Calculations on the (10-10) facet of indium mononitride (InN) in P6_3mc, No. 186 (In atom 0.27 Å beneath the top atom of a 18.4 Å wurtzite slab, relaxed with 1×1 periodicity, cleaved between layers separated by 2.05 Å, In and N exposed on each face) with DFT (r2SCAN) yield an outward relaxation relative to the bulk-terminated position of -0.27 angstrom, a lateral displacement relative to the bulk-terminated position of 0.18 angstrom, a QTAIM atomic charge of 1.41 e and a closest In-N contact of 2.041 angstrom.
Calculations on the (0 0 1) facet of Cu3Sn in Pmmn, No. 59 (D0a structure, axes b < c < a, 19.1 Å slab, relaxed in the 1×1 cell, cut between atomic planes 1.51 Å apart, with Sn outermost on both sides, for the outermost Sn atom) with DFT (r2SCAN) yield an outward relaxation relative to the bulk-terminated position of 0.11 angstrom, a lateral displacement relative to the bulk-terminated position of 0.00 angstrom, a QTAIM atomic charge of 0.22 e and a closest Sn-Cu contact of 2.733 angstrom.
With DFT (r2SCAN), we obtain for the (1 0 1) facet of zirconium trialuminide (ZrAl3) in I4/mmm, No. 139 (D0₂₂-related D0₂₃ type, 15.6 Å thick slab relaxed in a 1×1 surface cell, cleaved between planes spaced 0.49 Å, Al-terminated on both faces, at one face, Al atom 1.26 Å beneath the topmost atom) an outward relaxation relative to the bulk-terminated position of 0.08 angstrom, a lateral displacement relative to the bulk-terminated position of 0.03 angstrom, a QTAIM atomic charge of -0.47 e and a nearest-neighbour Al-Al distance of 2.83 angstrom.
With DFT (PBEsol), we obtain for the close-packed A-step edge (square microfacet) on the (111) face of cobalt metal (Co) in Fm-3m, No. 225 (unreconstructed monolayer-high step modeled by a (112) vicinal slab with 5.7 Å terraces, at the Co site having 7 neighbors within a radius of 2.94 Å) an outward relaxation perpendicular to the vicinal surface relative to the bulk-terminated position of -0.10 angstrom, a mean bond-length relaxation (d − d_bulk)/d_bulk of -1.9 %, a centre of the occupied d band (εd − EF) of -2.02 eV and an on-site magnetic moment m of 1.82 μ_B.
Calculations on the (1 1 1) facet of iron monoaluminide (FeAl) in Pm-3m, No. 221 (outermost Al atom on the Al-terminated side of a relaxed Fe/Al-terminated slab, 16.4 Å thick, 1×1 surface cell, interlayer spacing 0.82 Å at the cut) with DFT (r2SCAN) (remark: a lower, probably false magnetic state was set aside) yield an outward relaxation relative to the bulk-terminated position of -0.04 angstrom, a lateral displacement relative to the bulk-terminated position of 0.00 angstrom, a QTAIM atomic charge of 1.18 e and a closest Al-Fe contact of 2.415 angstrom.
Calculations on the (1 1 0) facet of CuZn in Pm-3m, No. 221 (slab thickness 16.5 Å, 1×1 surface unit cell, geometry optimized, interplanar distance at the cut 2.06 Å, mixed Cu/Zn termination on both faces, Zn at depth 2.21 Å from the uppermost atom) with DFT (r2SCAN) yield an outward relaxation relative to the bulk-terminated position of -0.02 angstrom, a lateral displacement relative to the bulk-terminated position of 0.00 angstrom, a QTAIM atomic charge of 0.20 e and a closest Zn-Cu contact of 2.492 angstrom.
Calculations on a kink on the close-packed B-type step (triangular microfacet) on the (111) surface of aluminium (Al) in Fm-3m, No. 225 (unreconstructed kinked (13 15 7) surface with 8.2 Å terraces and a kink every 9.9 Å, mean over Al sites with CN = 9 (r_cut = 3.41 Å)) with DFT (PBEsol) yield an outward relaxation perpendicular to the vicinal surface relative to the bulk-terminated position of 0.00 angstrom and a mean bond-length relaxation (d − d_bulk)/d_bulk of -0.6 %.
Calculations on the (0001) facet of germanium(II) telluride (GeTe) in R3m, No. 160 (polar rhombohedral structure, 18.4 Å slab, relaxed in the 1×1 cell, cut between atomic planes 2.24 Å apart, with Ge outermost on one side and Te on the other, on the side cut with Ge outermost, for the Te atom 1.43 Å below the outermost atom) with DFT (r2SCAN) (remark: may depend on the slab's thickness) yield an outward relaxation relative to the bulk-terminated position of 0.16 angstrom, a lateral displacement relative to the bulk-terminated position of 0.00 angstrom, a QTAIM atomic charge of -0.36 e and a closest Te-Ge contact of 2.811 angstrom.
With DFT (r2SCAN), we obtain for the (101) surface of Ti2N in P42/mnm (anti-rutile-type structure, 15.5 Å slab, relaxed in the 1×1 cell, cut between atomic planes 1.05 Å apart, with Ti outermost on both sides, for the Ti atom 2.40 Å below the outermost atom) (remark: r2SCAN probably overstates the clean faces' magnetism) an outward relaxation relative to the bulk-terminated position of -0.02 angstrom, a lateral displacement relative to the bulk-terminated position of 0.05 angstrom, a QTAIM atomic charge of 1.06 e, a closest Ti-N contact of 2.06 angstrom and an on-site magnetic moment m of 0.03 μ_B.
Calculations on the [11-2]-oriented open step on the titanium-terminated (111) face of titanium(III) nitride (TiN) in Fm-3m, No. 225 (single-layer step from (243) vicinal with 8.9 Å wide terraces, unreconstructed, termination with the second-lowest edge energy (PBEsol, μ at midpoint of elemental limits), least-coordinated atom Ti, CN 2, stoichiometric, Ti with CN = 4 (r ≤ 2.53 Å)) with DFT (PBEsol) yield an outward relaxation perpendicular to the vicinal surface relative to the bulk-terminated position of -0.12 angstrom, a mean bond-length relaxation (d − d_bulk)/d_bulk of -2.6 % and a centre of the occupied d band (εd − EF) of -2.91 eV.
Calculations on the (10-11) facet of titanium diboride (TiB2) in P6/mmm, No. 191 (AlB2-structured 16.3 Å slab with B at both surfaces, split between planes 1.36 Å apart, relaxed in a 1×1 cell, for the B atom 1.91 Å below the outermost atom) with DFT (r2SCAN) yield an outward relaxation relative to the bulk-terminated position of 0.04 angstrom, a lateral displacement relative to the bulk-terminated position of 0.00 angstrom, a QTAIM atomic charge of -0.79 e and a nearest-neighbour B-B distance of 1.753 angstrom.
With DFT (r2SCAN), we obtain for the (3 1 1) facet of ceric oxide (CeO2) in Fm-3m, No. 225 (C1-type slab 16.4 Å thick relaxed in 1×1, split between atomic planes 0.82 Å apart, O-terminated on both faces, the O lying 1.48 Å below the topmost atom) (remark: the clean faces are a reconstruction, which may need heat to form) an outward relaxation relative to the bulk-terminated position of -0.02 angstrom, a lateral displacement relative to the bulk-terminated position of 0.08 angstrom, a QTAIM atomic charge of -1.19 e and a closest O-Ce contact of 2.218 angstrom.